DFT (PBE) gives Fe2Co2PtNi [P4/mmm] a lattice constant a of 2.883 angstrom, a unit-cell parameter c of 8.799 angstrom, a crystal density of 10.98 g/cm^3 and a nearest-neighbor distance averaged over all atoms of 2.457 angstrom.